crystal & case & functional & remark & XPS chemical shift of Al 2p3/2 from the substrate component [eV] & initial-state term of ΔE_B(Al 2p3/2) relative to the substrate line [eV] & Al 2p3/2 XPS shift due to final-state effects, measured from the substrate's own peak [eV] \\
\hline
Al₂O₃ (amorphous, 7.2 surface F per nm²) & surface Al atom (bonded to 2 F and 2 O; 1.0 Å below the surface's top heavy atom) & r2SCAN ΔSCF on r2SCAN+rVV10 geometries & its lab check passed, but had no case like this; one small patch, and a learned potential made the glass; the surface is metastable, as it has a lower form & 0.00 & -0.64 & 0.64 \\